First-principles data

DFT (r2SCAN) run on SrRhGe₃ (I4mm) finished: rms vibrational amplitude of strontium along a single axis at T = 0 K = 0.042 Å, rms vibrational amplitude of rhodium along a single axis at T = 0 K = 0.035 Å, rms vibrational amplitude of germanium along a single axis at T = 0 K = 0.044 Å
DFT (r2SCAN) run on IrP₃O₉ (P1̄) finished: rms vibrational amplitude of iridium along a single axis at T = 0 K = 0.028 Å, rms vibrational amplitude of phosphorus along a single axis at T = 0 K = 0.040 Å, rms vibrational amplitude of oxygen along a single axis at T = 0 K = 0.058 Å
DFT (r2SCAN) run on MoRu₇ (P6̄m2) finished: rms vibrational amplitude of molybdenum along a single axis at T = 0 K = 0.031 Å, rms vibrational amplitude of ruthenium along a single axis at T = 0 K = 0.030 Å
DFT (r2SCAN) run on In₂(HPO₃)₃ (indium phosphite) (P6₃/m) finished: rms vibrational amplitude of indium along a single axis at T = 0 K = 0.039 Å, rms vibrational amplitude of hydrogen along a single axis at T = 0 K = 0.131 Å, rms vibrational amplitude of phosphorus along a single axis at T = 0 K = 0.046 Å, rms vibrational amplitude of oxygen along a single axis at T = 0 K = 0.067 Å
r²SCAN+rVV10 run on Gd₂NBr₃ (P1̄) finished: rms vibrational amplitude of gadolinium along a single axis at T = 0 K = 0.035 Å, rms vibrational amplitude of nitrogen along a single axis at T = 0 K = 0.055 Å, rms vibrational amplitude of bromine along a single axis at T = 0 K = 0.050 Å
DFT (r2SCAN) run on SrAl₂C₂ (P3̄m1) finished: rms vibrational amplitude of strontium along a single axis at T = 0 K = 0.039 Å, rms vibrational amplitude of aluminum along a single axis at T = 0 K = 0.045 Å, rms vibrational amplitude of carbon along a single axis at T = 0 K = 0.055 Å
DFT (r2SCAN) run on PdRhO2 (R-3m) finished: rms vibrational amplitude of palladium along a single axis at T = 0 K = 0.037 Å, rms vibrational amplitude of rhodium along a single axis at T = 0 K = 0.028 Å, rms vibrational amplitude of oxygen along a single axis at T = 0 K = 0.047 Å
DFT (r2SCAN) run on Mn5Si3-type Y₅Si₃ finished: rms vibrational amplitude of yttrium along a single axis at T = 0 K = 0.041 Å, rms vibrational amplitude of silicon along a single axis at T = 0 K = 0.054 Å
r²SCAN+rVV10 run on RbHoSe2 (R-3m) finished: rms vibrational amplitude of rubidium along a single axis at T = 0 K = 0.051 Å, rms vibrational amplitude of holmium along a single axis at T = 0 K = 0.035 Å, rms vibrational amplitude of selenium along a single axis at T = 0 K = 0.043 Å
r²SCAN+U run on MgMn₃O₇ (R3̄) finished: rms vibrational amplitude of magnesium along a single axis at T = 0 K = 0.051 Å, rms vibrational amplitude of manganese along a single axis at T = 0 K = 0.036 Å, rms vibrational amplitude of oxygen along a single axis at T = 0 K = 0.052 Å
DFT (r2SCAN) run on CdO (P63/mmc) finished: rms vibrational amplitude of cadmium along a single axis at T = 0 K = 0.039 Å, rms vibrational amplitude of oxygen along a single axis at T = 0 K = 0.059 Å
r²SCAN+U run on suzukiite (BaVSi₂O₇) finished: rms vibrational amplitude of barium along a single axis at T = 0 K = 0.036 Å, rms vibrational amplitude of vanadium along a single axis at T = 0 K = 0.038 Å, rms vibrational amplitude of silicon along a single axis at T = 0 K = 0.040 Å, rms vibrational amplitude of oxygen along a single axis at T = 0 K = 0.059 Å